Computed values

r²SCAN predicts that the (010) surface plane of orthorhombic Na₃Au₂Sn [Fmm2, orthorhombic] has a surface energy per unit area of 0.34 J m⁻².
r²SCAN+rVV10 gives monoclinic BaTi(PO₄)₂ [C2/m, monoclinic] a mass density of 3.82 g/cm³ and an E_coh of 6.10 eV per atom.
r²SCAN predicts that cubic V₂MoRe [Fm3̄m, cubic] has a formation enthalpy of -0.33 eV per atom.
r²SCAN gives TiGaGe [Cmcm] an incompressibility of 116 GPa.
r²SCAN gives Sc3Ni6Ge2 [Im-3m] a mean atomic volume of 14.0 Å³/atom.
r²SCAN predicts that the (112̄0) surface plane of rhombohedral Li₂Mg₃Si₂ [R3̄m, rhombohedral] has a vacuum work function of 3.59 eV.
AMSET (on r²SCAN's bands) predicts that ullmannite-type IrSbSe has a μ_n in the cell of 42.1 cm2/V·s and a μ_h in the photovoltaic cell of 203.1 cm2/V·s.
r²SCAN+rVV10 predicts that monoclinic Cd₂Ga₂Se₅ [P2₁, monoclinic] has a mass density of 5.44 g/cm³, an energy relative to competing phases of 5 meV per atom and an E_coh of 3.20 eV per atom.
r²SCAN+rVV10 predicts that the (112) surface plane of tetragonal MnSn₄ [I4/mmm, tetragonal] has a vacuum work function of 4.20 eV.
r²SCAN gives Sr2Ru3O10 [P-1] a mean atomic volume of 13.3 Å³/atom.
diffusion Monte Carlo on cohesion (with LDA's fixed nodes, against r²SCAN) predicts that monoclinic NaSi [C2/c, monoclinic] has a DMC correction to the cohesive energy of -0.04 eV per atom.
r²SCAN predicts that Sr4GeBr4 [C2/m] has a magnetic moment per atom of 0.00 μB/atom.
r²SCAN gives Ni3Rh [P63/mmc] an elastic shear modulus of 67 GPa and a Young's modulus (Y) of 183 GPa.
r²SCAN gives orthorhombic YFe₂Ga [Pmma, orthorhombic] a magnetic moment per atom of 1.07 μB/atom.
r²SCAN predicts that rhombohedral SrSiF₆ [R3̄m, rhombohedral] has a mean atomic volume of 11.6 Å³/atom.
r²SCAN gives monoclinic Ba₆Sc₂Ga₄O₁₅ [P2/c, monoclinic] an elastic shear modulus of 56 GPa and a Young's modulus (Y) of 142 GPa.
r²SCAN predicts that SiSe [Cmc21] has a mass density of 3.47 g/cm³, an energy relative to competing phases of 54 meV per atom and an E_coh of 3.94 eV per atom.
r²SCAN gives monoclinic Zn₃Ga₂Te₆ [C2, monoclinic] a magnetic moment per atom of 0.00 μB/atom.
r²SCAN+rVV10 predicts that cubic In₄Sb₃P [P4̄3m, cubic] has an incompressibility of 50 GPa.
derived from the RPA on formation and cohesion (on r²SCAN's orbitals) predicts that ilmenite CdSnO3 [R-3] has a ΔE_f per O atom (RPA) of -2.84 eV.
r²SCAN predicts that chalcopyrite CuInS₂ [I4̄2d, tetragonal] has a magnetic moment per atom of 0.00 μB/atom.
r²SCAN, harmonic predicts that rhombohedral Ti₂CN [R3̄m, rhombohedral] has a min. optical phonon freq. at Γ (DFT-r2SCAN, neg. if imag.) of 222 cm⁻¹, a r2SCAN frequency of the highest-lying Γ phonon before the LO-TO correction of 715 cm⁻¹, a lowest phonon frequency at cell-doubling wave vectors from r2SCAN (negative values denote imaginary modes) of 156 cm⁻¹, a wavenumber of the largest imaginary mode at the r²SCAN level (written as negative, 0 if absent) of 0 cm⁻¹, a max. phonon freq. (r2SCAN) of 717 cm⁻¹ and a phonon DOS centroid (r2SCAN) of 423 cm⁻¹.
PBEsol+DMFT at 600 K with a fixed double counting gives Co2Si3 [Pcca] a magnetic-ion character at the poorer band edge in DMFT, set to 0 if gapless or if a wide band determines the gap of 0.00 %.
r²SCAN predicts that orthorhombic La₅Ge₆ [Cmmm, orthorhombic] has a mean atomic volume of 26.2 Å³/atom.
r²SCAN predicts that pyrochlore-type La₂Zr₂O₇ has a calculated minimum vertical gap between the valence and conduction bands of 4.55 eV.
r²SCAN gives the (112) surface plane of tetragonal Nb₄FeP [I422, tetragonal] a vacuum work function of 3.90 eV.
r²SCAN gives hexagonal Mn₄Sb₃As [P6̄m2, hexagonal] an orientationally averaged coefficient of linear thermal expansion α_L at 300 K from fully quasiharmonic r²SCAN calculations of 21.7 ppm/K and a fraction of the positive contribution to thermal expansion canceled by modes with negative Grüneisen parameters at 300 K (r2SCAN) of 0.00 %.
r²SCAN+U with independent particles and HSE06's gap, at 589 nm gives scheelite-type BaMoO₄ (gap: HSE06, wavelength: 589, thickness: 500) a refractive index at 589 nm (for photon energies below the direct gap) of 1.98 and a refractive-index anisotropy Δn at 589 nm (when below the direct energy gap) of 0.032.
r²SCAN+U predicts that the (12-32) surface of Mg3Ni3MnO8 [R-3m] has a surface energy per unit area of 1.81 J m⁻².
r²SCAN+DMFT at 600 K, paramagnetic gives MnScO3 [P63cm] an equal-time local moment from DMFT of 3.916 μ_B, a local magnetic moment at long times in dynamical mean-field theory of 3.83 μ_B and a DMFT gap in the paramagnetic phase of 1.9 eV.
r²SCAN gives cubic LiGaSi [F4̄3m, cubic] an elastic shear modulus of 56 GPa and a Young's modulus (Y) of 130 GPa.
When KCuZnTe2 (tetragonal, I4/mmm) is measured, the density is 5.172 g/cm³ (X-ray density). r²SCAN+rVV10 gives monoclinic KCuZnTe₂ [Cm, monoclinic] a mass density of 5.28 g/cm³ and an E_coh of 2.97 eV per atom.